{"compound": "monoclinic ZrO2", "space_group": "P21/c", "system": "Rh on Zr's site, charge -2, spin 1/2, about C1 symmetry, nucleus: O with 3 Zr at 2.11 to 2.23 Å and 1 Rh at 2.19 Å, 2.19 Å from the atom with the most spin", "method": "r2SCAN on HSE06 geometries", "remark": "this charge is never the stable one; in a test radical the isotropic part was over 25% off the all-electron value", "¹⁷O isotropic hyperfine coupling constant [MHz]": -21.8, "electron–nuclear dipolar coupling constant T for ¹⁷O (A∥ = A_iso + 2T) [MHz]": -2.13}
{"compound": "monoclinic hafnium dioxide", "system": "substitutional silicon on the hafnium site next to substitutional silicon on the hafnium site, charge +1, spin 1/2, about C1 symmetry, nucleus: O with 1 Si at 1.75 Å and 2 Hf at 2.27 to 2.59 Å, with the most spin", "method": "DD-PBE0 on HSE06 geometries", "¹⁷O isotropic hyperfine coupling constant [MHz]": -55.1, "electron–nuclear dipolar coupling constant T for ¹⁷O (A∥ = A_iso + 2T) [MHz]": -83.0, "¹⁷O quadrupolar coupling constant C_Q [MHz]": 7.86, "local spin population from Voronoi analysis [electrons]": 0.509}
{"compound": "ordered Hf₀.₅Zr₀.₅O₂", "space_group": "Pc", "system": "substitutional nitrogen on the oxygen site next to substitutional magnesium on the hafnium site, polar orthorhombic phase, Hf and Zr in alternate (001) planes, charge +2, spin 1/2, on the O site with 2 Hf and 1 Zr at a mean 2.11 Å, about C1 symmetry, nucleus: O with 1 N at 1.36 Å, 2 Zr at 2.25 to 2.40 Å and 1 Mg at 2.33 Å, 1.36 Å from the atom with the most spin", "method": "DD-PBE0 on HSE06 geometries", "¹⁷O isotropic hyperfine coupling constant [MHz]": -16.4, "electron–nuclear dipolar coupling constant T for ¹⁷O (A∥ = A_iso + 2T) [MHz]": -24.3, "¹⁷O quadrupolar coupling constant C_Q [MHz]": -12.6, "local spin population from Voronoi analysis [electrons]": 0.130}
{"compound": "α-aluminium oxide", "space_group": "R-3c", "system": "substitutional lanthanum on the aluminum site next to substitutional chlorine on the oxygen site, charge 0, spin 1/2, about C1 symmetry, nucleus: O with 4 Al at 1.80 to 1.99 Å, 3.34 Å from the atom with the most spin", "method": "PBEsol on HSE06 geometries", "remark": "this charge is never the stable one", "¹⁷O isotropic hyperfine coupling constant [MHz]": -150, "electron–nuclear dipolar coupling constant T for ¹⁷O (A∥ = A_iso + 2T) [MHz]": -5.58, "¹⁷O quadrupolar coupling constant C_Q [MHz]": 2.91, "local spin population from Voronoi analysis [electrons]": 0.072}
{"compound": "cubic yttrium(III) oxide", "space_group": "Ia-3", "system": "substitutional zirconium on the yttrium site next to substitutional zirconium on the yttrium site, charge -1, spin 1/2, on the Y site with 6 O at a mean 2.28 Å and the Y site with 6 O at a mean 2.28 Å, about C1 symmetry, nucleus: O with 4 Y at 2.24 to 2.34 Å, 4.05 Å from the atom with the most spin", "method": "DD-PBE0 on HSE06 geometries", "¹⁷O isotropic hyperfine coupling constant [MHz]": -10.0, "electron–nuclear dipolar coupling constant T for ¹⁷O (A∥ = A_iso + 2T) [MHz]": -2.31, "¹⁷O quadrupolar coupling constant C_Q [MHz]": -0.78, "local spin population from Voronoi analysis [electrons]": 0.041}
{"compound": "rutile stannic oxide", "space_group": "P4₂/mnm", "system": "substitutional technetium on the tin site, charge 0, spin 3/2, about D2h symmetry, nucleus: O with 1 Tc at 2.03 Å and 2 Sn at 2.07 Å, 2.03 Å from the atom with the most spin, mean of 2 alike", "method": "HSE06", "¹⁷O isotropic hyperfine coupling constant [MHz]": 1.16, "electron–nuclear dipolar coupling constant T for ¹⁷O (A∥ = A_iso + 2T) [MHz]": -2.39, "¹⁷O quadrupolar coupling constant C_Q [MHz]": 6.44, "η_Q": 0.09, "local spin population from Voronoi analysis [electrons]": 0.070, "PAW-sphere p spin population of the atom [electrons]": 0.029}
{"compound": "c-indium sesquioxide", "system": "substitutional zinc on the indium site next to substitutional tin on the indium site, charge +1, spin 1/2, on the In site with 6 O at a mean 2.19 Å and the In site with 6 O at a mean 2.19 Å, about C1 symmetry, nucleus: O with 3 In at 2.17 to 2.27 Å, with the most spin", "method": "HSE06", "remark": "a lower, rearranged state exists", "¹⁷O isotropic hyperfine coupling constant [MHz]": -47.3, "electron–nuclear dipolar coupling constant T for ¹⁷O (A∥ = A_iso + 2T) [MHz]": -122, "¹⁷O quadrupolar coupling constant C_Q [MHz]": -13.0, "η_Q": 0.06, "local spin population from Voronoi analysis [electrons]": 0.819, "integrated s spin density inside the atomic PAW sphere [electrons]": 0.012}
{"compound": "alpha-quartz silicon dioxide", "space_group": "P3₂21", "system": "substitutional technetium on the silicon site, charge +1, spin 1, about C2 symmetry, nucleus: O with 2 Si at 1.60 to 1.62 Å, 4.1 Å from the atom with the most spin, mean of 2 alike", "method": "DD-PBE0 on HSE06 geometries", "¹⁷O isotropic hyperfine coupling constant [MHz]": -0.68, "electron–nuclear dipolar coupling constant T for ¹⁷O (A∥ = A_iso + 2T) [MHz]": -0.29, "¹⁷O quadrupolar coupling constant C_Q [MHz]": -5.34, "local spin population from Voronoi analysis [electrons]": 0.002}